Q: What does PET-MAD-S 1.6+D3(BJ) (machine-learned potential) give for the (100) face of ordered Cd₀.₅Zn₀.₅Te [Pmn2₁] (d_slab = 9.0 Å)?
A: The specific surface energy is 0.37 J m⁻².

Task: estimate the AM05 result for the (112̄0) face of NiPt [P6̄m2] (d_slab = 8.0 Å) (remark: doubtful: it includes the strain energy of another functional's geometry).
Answer: specific surface energy 2.58 J m⁻²

In the lab, Al2O3 (phase not stated) shows a mean surface energy of 0.905 J/m² (polycrystal).
Q: What does rigid-ion Morse (force field) give for the (010) face of Rh2O3(II)-type alumina (d_slab = 7.2 Å)?
A: The specific surface energy is 3.13 J m⁻².

Task: estimate the DFT (PBEsol) result for the (001) face of CsBSe₃ [P2₁/c] (d_slab = 5.9 Å).
Answer: specific surface energy 0.24 J m⁻²

Task: estimate the SevenNet-l3i5 (machine-learned potential) result for the (0001) face of ScInO₃ [R3̄] (d_slab = 14.3 Å).
Answer: specific surface energy 1.00 J m⁻²

Q: What does DFT (PBEsol) give for the (111) face of IrSn₂ [Fm3̄m] (d_slab = 7.3 Å)?
A: The specific surface energy is 0.82 J m⁻².

Q: What does DFT (r2SCAN) give for the (100) face of CuSn₄AuBi₄ [C2] (d_slab = 13.2 Å) (remark: doubtful: it includes the strain energy of another functional's geometry)?
A: The specific surface energy is 0.35 J m⁻².

Q: What does PET-OMat-S (machine-learned potential) give for the (112̄0) face of RhCo [R3̄m] (d_slab = 3.9 Å)?
A: The specific surface energy is 2.28 J m⁻².

Q: What does PET-OMat-S (machine-learned potential) give for the (110) face of V₂MoRu [Fm3̄m] (d_slab = 8.5 Å)?
A: The specific surface energy is 2.70 J m⁻².

Q: What does SevenNet-l3i5 (machine-learned potential) give for the (112̄0) face of TaInSe₂ [P6̄m2] (d_slab = 8.5 Å)?
A: The specific surface energy is 0.71 J m⁻².

Q: What does PBE+U give for the (100) face of ordered Hf₀.₅Ti₀.₅O₂ [P2₁] (d_slab = 14.8 Å) (remark: doubtful: it includes the strain energy of another functional's geometry)?
A: The specific surface energy is 1.36 J m⁻².

Task: estimate the rev-vdW-DF2 result for the (100) surface of PtPdSi2 [Pmn21] (8.8 Å film).
Answer: specific surface energy 1.70 J m⁻²

Q: What does PET-MAD-S 1.6 (machine-learned potential) give for the (100) surface of BaSrF4 [P4/nmm] (4.2 Å film)?
A: The specific surface energy is 0.53 J m⁻².

Q: What does vdW-DF-C09 give for the (100) face of ZrMoTe₈ [P422] (d_slab = 6.5 Å)?
A: The specific surface energy is 0.34 J m⁻².

Q: What does DFT (PBE) give for the (112̄0) face of Nb₂CN [R3̄m] (d_slab = 4.7 Å)?
A: The specific surface energy is 2.71 J m⁻².

Task: estimate the SevenNet-0+D3(BJ) (machine-learned potential) result for the (100) surface of Ca4AsSbO [I4mm] (9.1 Å film).
Answer: specific surface energy 0.89 J m⁻²